When the band of the antisymmetric deformation of CH3 bonded to N (the lower in wavenumber of 2 such; one mode per cell) at the reacting site after the step Hf(NMe2)4 → Hf(NMe2)3* + NMe2* on Ru(0001) covered by a quarter monolayer of hcp-hollow O in a (2×2) structure (slab model with a cell area of 1.0 nm²) is calculated with rev-vdW-DF2 (remark: such values missed their lab check in r2SCAN+rVV10; the product may have lower forms), the harmonic vibrational wavenumber ν̃ is 1314 cm^-1.

When a complex of La incorporated on the Hf sublattice and the H interstitial in polar orthorhombic HfO2 (Pca2_1, no. 29) (charge -1, spin 1/2, about C1 symmetry, nucleus: La with 8 O at 2.26 to 3.02 Å and 1 H at 2.34 Å, part of the defect, 2.34 Å from the atom with the most spin) is calculated with HSE06 (remark: this charge is never the stable one; the electron may be partly the host's own), the Voronoi spin population of the atom is 0.006 electrons, the atomic p spin population ρp (PAW sphere) is 0.001 electrons, the d-orbital spin population in the atom's PAW sphere is 0.001 electrons and the f-projected spin magnetization within the atom's PAW sphere is 0.004 electrons.

When an O atom (bonded to 1 In and 2 Ga; 3.10 Å from the defect) at an O vacancy (charge +2; the missing O was bonded to 1 In and 2 Ga; nearest metals Ga at 1.9 Å, Ga at 2.1 Å, In at 2.4 Å, In at 3.4 Å and In at 3.6 Å) in amorphous In-Ga oxide (In:Ga = 1:1) is calculated with r²SCAN (remark: such values missed their lab check; a learned potential made the glass), the electric quadrupole coupling constant C_Q of the O-17 nucleus is 4.83 MHz and the asymmetry parameter of the nuclear quadrupole interaction is 0.45.

We ran ωB97M-V/SMD//B3LYP-D4 on the breaking of the Si-N bond in a cluster model of SiCN, SiF3-N(CH3)SiH3, on reaction with H3PO4 in the aqueous phase (3 added explicit waters, c(etchant) = 1 mol/L, along the associative path) (remark: this method missed its lab check; rough, as its top isn't a saddle; ωB97M-V's Si-N barriers are far below those from measured etch rates) and found that its free energy of activation ΔG_act (25 °C, max. rise from reactants or any prior minimum) is 49.1 kJ/mol and its per-bond log10 TST rate (rate in s⁻¹) for 1 M etchant at T = 25 °C is 4.2.

We ran harmonic transition-state theory on rev-vdW-DF2 on the elementary step RhF6* → RhF5* + F* on Al-covered Rh(111) with 11.9 preadsorbed Al atoms per nm² (periodic surface cell of 1.01 square nanometres) (remark: this method missed its lab check on clean surfaces' barriers; it may split as it lands; the search may have missed a lower arrangement of the layer; may be too fast, as any rise to the separated fragments isn't counted; further bonds break past the saddle) and found that its log10 kf(200 °C) in s⁻¹ is 12.0, its log10 kf(300 °C) in s⁻¹ is 12.1 and its log10 kf(400 °C) in s⁻¹ is 12.1.

When amorphous ZrB2 with one Zr atom replaced by Zn (avg. over sites) is calculated with r²SCAN (remark: not checked against measurements; a learned potential made the glass), the ΔE_sub, reference: bulk Zn, bulk Zr is 2.64 eV.

When P63mc InN containing 2.0×10²¹ cm⁻³ of Te_N substitutional defects (6.25% of N sites) (periodically repeated neutral dopants, lattice constants fixed at the undoped r2SCAN values, no SOC) is calculated with r²SCAN (remark: not checked against measurements), the doped-to-undoped band velocity ratio at the Fermi surface, corrected for supercell band folding is 0.98, the unfolded spectral weight at the Fermi level is 79 %, the projection of the band onto Te atoms at the Fermi surface is 1.4 % and the pre-doping band weight on the replaced atom at EF is 3.7 %.

We ran RPBE on r²SCAN geometries on Ta incorporated on the Ti sublattice in TiSi2 (Cmcm, no. 63) (Δμi ≤ 0 and vacancy E_f ≥ 0 as the only bounds on the rich limits, no limits from other compounds) (remark: not checked against measurements) and found that its Ta impurity formation energy in the Ti-rich limit, referenced to bulk Ta is 0.49 eV and its Ta impurity formation energy in the Si-rich limit, referenced to bulk Ta is -0.89 eV.

We ran r²SCAN on a Si dangling bond (backed by two O and one Si) with added S near the interface of SiO2 on Si(001) (model 2) (0.9 Å into the amorphous SiO2 from interface 1) (remark: one site in one model; the defect moves or rebonds away from this site; the site was built around H, so may be tight; a lower structure may be missing; the passivant also bonds to other atoms; includes a wider rearrangement of the stack; not checked against measurements) and found that its sulfur binding energy referenced to the free atom for a Fermi level in the middle of the silicon band gap (positive when bound) is 3.14 eV and its binding energy referenced to a single S atom in vacuum (n-type limit with EF at the Si CBM, positive for exothermic binding) is 3.90 eV.

When the bond scission of adsorbed CHC that gives C2* and H* on iridium (100) is calculated with optB88-vdW//rev-vdW-DF2 (remark: the same calculation in rev-vdW-DF2 missed its lab check), the forward barrier Ea,fwd, referenced to the adsorbed reactant is 1.35 eV.

When a Si atom (bonded to 4 O at 1.62 to 1.64 Å; 2.8 Å from the defect's centre; 3.7 Å into the amorphous SiO2 from the other interface) at an O vacancy (charge +2; 5.1 Å into the amorphous SiO2 from the interface) in a stack of SiO2 on Si3N4 is calculated with HSE06 ΔSCF (remark: atoms' shifts narrowly missed their lab check; one small model of the interface; the frozen core made Si's shifts 12% too large in test molecules), the EB(Si 2p, with defect) − EB(Si 2p, same atom without defect) is 1.17 eV.

We ran RPBE on rescaled r²SCAN geometries on N at a vacancy trap on the Si sublattice of Ti5Si3 (P6_3/mcm, no. 193) (relative to the defect-free crystal, N adjacent to 4 Ti, NH3 as N source and H2 as by-product, pure Si as reservoir for the removed Si) (remark: not checked against measurements; a site further from the vacancy may bind it more) and found that its dissolution energy neglecting zero-point vibrations is 2.35 eV and its ZPE-corrected solution energy (ZPE from r2SCAN) is 1.90 eV.

When a complex of Zr incorporated on the Si sublattice and the H interstitial in quartz (SiO2) (P3_221, no. 154) (spin state with total moment 0 μB for defect charge +1 and 1 μB for defect charge 0) is calculated with HISS (remark: one charge is never the lowest (negative U); such values missed their lab check), the classical (Franck-Condon) emission energy for radiative electron capture at charge +1 is 1.23 eV, the optical ionization energy (vertical) for electron detrapping from charge 0 is 4.02 eV, the vertical photoluminescence energy for hole capture at charge 0 is 4.95 eV and the vertical excitation energy from the VBM to the defect level, initial charge state +1 is 7.74 eV.

We ran HSE06 on an O vacancy with added NH near the interface of SiO2 on Si0.5Ge0.5(001) strained to Si (0.3 Å into the Si0.5Ge0.5 from interface 1) (remark: one site in one model; not checked against measurements) and found that its binding energy (positive if bound) relative to a free NH radical, charge 0 before and after is 6.09 eV, its NH dissociation energy to the free NH radical, Fermi level at the valence-band edge of Si0.5Ge0.5 is 6.09 eV, its binding energy relative to an isolated NH radical (positive if bound), EF at the middle of the Si0.5Ge0.5 gap is 6.09 eV and its E_bind (> 0 for bound) with respect to free NH•, EF at CBM(Si0.5Ge0.5) is 6.09 eV.

We ran CCSD(T)//ωB97X-D3(BJ) on the gas-phase dissociation AlMe2(CH2SiMe3) → AlMe2 + CH2SiMe3 (remark: not checked against measurements) and found that its BDE at 0 K is 3.62 eV.

We ran rev-vdW-DF2 on MoO2(acac)2 on Mo(321) with 16.2 B/nm² preadsorbed (1.67 nm² cell, acac: acetylacetonate) and found that its net adsorbate charge (Bader partitioning of the electron density) is -1.32 e, its change in surface work function after adsorption is -1.01 eV and its highest harmonic wavenumber of the adsorbate is 3109 cm^-1.

We ran DD-r²SCAN on the H interstitial in zincblende CdTe (spin state with total moment 1 μB for defect charge 0 and 0 μB for defect charge -1) (remark: one charge is never the lowest (negative U); such values missed their lab check) and found that its relaxation energy in charge state 0, from the equilibrium geometry of charge state -1 is 0.70 eV.

We ran HSE06 on r²SCAN geometries on an O atom (bonded to 1 In, 1 Ga and 1 Zn; to 1 In, 2 Ga and 1 Zn without the defect; 3.37 Å from the defect) at an O vacancy holding one H (charge +1; as H on metal; the missing O was bonded to 2 In and 2 Ga; nearest metals Ga at 1.9 Å, Ga at 2.2 Å, In at 2.4 Å, In at 2.4 Å and Zn at 3.5 Å) in non-crystalline In–Ga–Zn oxide with [In]:[Ga]:[Zn] = 2:3:1 (remark: such values missed their lab check; a learned potential made the glass) and found that its electric quadrupole coupling constant C_Q of the O-17 nucleus is -4.00 MHz.

When an O atom (bonded to 1 Ga and 2 Zn; 3.69 Å from the defect) at an O vacancy (charge +2; the missing O was bonded to 1 Ga and 2 Zn; nearest metals Zn at 1.7 Å, Ga at 2.6 Å, Zn at 3.1 Å, Zn at 3.2 Å and Ga at 3.3 Å) in a-Ga-Zn-O (cation ratio Ga:Zn = 1:2) is calculated with r²SCAN (remark: such values missed their lab check; a learned potential made the glass), the electric quadrupole coupling constant C_Q of the O-17 nucleus is 4.77 MHz and the asymmetry parameter of the nuclear quadrupole interaction is 0.65.

When In incorporated on the Sn sublattice in rutile SnO2 (P4_2/mnm, no. 136) (spin state with total moment 1 μB for defect charge 0 and 0 μB for defect charge -1) is calculated with HISS (remark: such values missed their lab check), the luminescence band width at 0 K for capture of an electron by the defect with charge 0 is 0.54 eV.

When La migration by the vacancy mechanism in RhSi (Pnma) (on Si's site, paired with a vacancy of Si, axes b < a < c, rich limits set by the pure elements or spontaneous vacancies, ignoring other compounds) is calculated with r²SCAN (remark: this method missed its lab check; may not be converged with the cell's size; diffusion in real samples may be far faster), the Q with thermal equilibrium vacancies (Rh-rich limit) is 1.45 eV and the Q with thermal equilibrium vacancies (Si-rich limit) is 3.14 eV.

We ran ωB97M-V//r²SCAN+rVV10 on a neutral P atom on N's site in AlN (000-1) face covered with adsorbed hydrogen (H on 3 of every 4 surface atoms, 1.00 nm² slab cell) (remark: r2SCAN+rVV10 missed its lab check; includes a rearrangement of the surface) and found that its segregation energy E(covered top-layer site) − E(atomic layer 5) is -1.09 eV, its energy change on moving the solute from the fifth atomic layer to a threefold top-layer site (negative if favourable) is -2.43 eV and its segregation energy from the fifth to the third atomic layer (negative if favorable) is -0.14 eV.

When a complex of N incorporated on the O sublattice and Si incorporated on the Zr sublattice in baddeleyite (ZrO2) (lowest-energy configuration for each charge state) is calculated with r²SCAN (remark: the supercell may bias an open shell's anisotropy; not checked against measurements), the ∂E^f/∂ε_biax, (001) plane, tensile ε > 0, q = +2, EF = VBM is 63 meV/% and the linear coefficient of E_f(ε) for uniaxial stress in the [100] direction, ε > 0 in tension, charge state +2, εF at the VBM is 63 meV/%.

When Zn on Hf's site near the interface of amorphous HfO2 on amorphous InGaZnO4 (1.3 Å into the amorphous HfO2 from interface 2, at a site bonded to 6 O) is calculated with TASK (remark: one site in one model; includes a wider rearrangement of the stack; involves a charge at which the stack's own anions bond to each other; the same calculation in HSE06 missed its lab check), the Hubbard U of the defect level, U_eff, with q = +1 as the middle charge state is 0.08 eV, the Hubbard U of the defect level, U_eff, with q = 0 as the middle charge state is 0.73 eV and the Hubbard U of the defect level, U_eff, with q = -1 as the middle charge state is -0.44 eV.

When interstitial As in BiSbTe3 (P2/m) (an ordered alloy) is calculated with DD-RSH-CAM (remark: a lower state may be missing; a charge may not be stable; a further charge may be stable; this method missed its lab check), the upper limit of the stable charge-state range is 3 e and the lowest thermodynamically stable charge state is -1 e.

We ran PBEsol on the band of the rock of CH3 bonded to Si (mixed with the wag of SiH2 bonded to C and Si; 2 modes per cell) at the reacting site after the step SiH3CH3(g) → SiH2CH3* + H* (at the two atoms of one dimer (bare Si and bare Si)) on clean Si0.25Ge0.75(001)-(2×1) surface (slab model with a cell area of 2.5 nm²) (remark: the product may have lower forms) and found that its intensity-weighted centroid of the harmonic frequencies is 822 cm^-1.

When C2H6 adsorbed at a hydroxylated wurtzite ZnO(0001) surface bearing 5.6 OH in bridging sites per nm² (undissociated, 0.92 molecules/nm²) is calculated with r²SCAN+rVV10 (remark: the slab has an unscreened polarization field), the shortest adsorbate-surface H(ads)···Zn(surf) contact (non-bonded) is 2.64 Å, the largest change in C-H bond length on adsorption is 0.003 Å and the largest change in C-C bond length on adsorption is 0.001 Å.

When an O atom (bonded to 2 In and 2 Zn at 1.89 to 2.19 Å) in a-In-Zn-O (cation ratio In:Zn = 2:1) (quenched structure 5, no defects) is calculated with LAK on r²SCAN geometries (remark: such values missed their lab check; a learned potential made the glass), the electric quadrupole coupling constant C_Q of the O-17 nucleus is 2.04 MHz.

When an O atom (bonded to 2 Ga and 1 Zn at 1.88 to 2.01 Å) in amorphous In-Ga-Zn oxide (In:Ga:Zn = 1:2:1) (defect-free, quenched sample 8) is calculated with LAK on r²SCAN geometries (remark: such values missed their lab check; a learned potential made the glass), the electric quadrupole coupling constant C_Q of the O-17 nucleus is 4.58 MHz.

When atomic H adsorbed on Ru/Si-terminated CsCl-type RuSi(110) precovered with 5.1 I per nm² (0.97 nm² cell) is calculated with RPBE//rev-vdW-DF2 (remark: the same calculation in rev-vdW-DF2 missed its lab check on clean surfaces; the layer rearranges into a higher form than its reference, and a lower one may exist), the reaction energy of formation from gaseous H2 is 0.23 eV and the adsorption energy penalty vs. the clean surface (positive = weaker binding) is 0.32 eV.

We ran TASK on Si on Ga's site with added H near the interface of pseudomorphic Al0.25Ga0.75N on GaN(0001) (distance from interface 1 3.6 Å, within GaN, (0001) Ga-face in contact with Al0.25Ga0.75N) (remark: one site in one model; one charge is only metastable; the passivant doesn't stay bonded at the defect; the same calculation in HSE06 missed its lab check) and found that its +2/+1 trap level above the GaN valence band edge is 3.14 eV.

We ran r²SCAN-D4//ωB97X-D3(BJ) on the gas-phase ion-pair formation e⁻ + FeCp(SiH3)(CO) → Fe(SiH3)(CO)⁺ (rearranged) + Cp⁻ + e⁻ (remark: not checked against measurements; a ground state's spin is unsure) and found that its thermochemical onset at 0 K is 9.47 eV.